Compound & Space group & Method & Result \\
\hline
Co3Sn7 & Im-3m & r2SCAN & shortest Co–Sn bond length 2.69 angstrom \\
ZrNi6Al & P4/mmm & r2SCAN & mean Bader charge on zirconium atoms 1.58 e; mean Bader charge on nickel atoms -0.59 e; mean Bader charge on aluminum atoms 1.98 e \\